hybrid DFT (HSE06) run on RuPdNi2Ge2 (ruthenium palladium nickel germanide) [P4mm, tetragonal] finished: mean atomic volume = 13.0 Å3/atom